Ru diffusion along the coincidence interface of Mo(001) with TiN(001), matched at 8:9 surface cells, rotated by 45°, TiN strained by -0.7% and -0.7%
functional: PBEsol
remark: the same calculation in r2SCAN missed its lab check; an idealized interface
energy barrier for migration along [010] of the pair formed by Ru on a Mo site and a Mo vacancy: 2.62 eV
energy barrier for migration along [-100] of the pair formed by Ru on a Mo site and a Mo vacancy: 2.62 eV
E_m of the Ru interstitial/interstitialcy along [010]: 2.12 eV
E_m of the Ru interstitial/interstitialcy along [-100]: 2.12 eV